According to rev-vdW-DF2, the O-transfer step from adsorbed IrO(CH2CHCH2) to the Ir(211) surface, IrO(CH2CHCH2)* → Ir(CH2CHCH2)* + O* (remark: the barrier may be too low, as DFT didn't follow the whole path) has an iridium-oxygen distance in the activated complex (bond being broken) of 2.94 angstrom, an imaginary frequency of the transition state (magnitude, rigid slab) of 84 cm-1, a net Bader charge of the adsorbate at the transition state of -0.56 e and an E_ZPE(TS) − E_ZPE(IS) of 0.02 eV.